Computed values

SrRuBH (P4/nmm); DFT (PBEsol); resistivity ρ at 300 K: 87 micro-ohm cm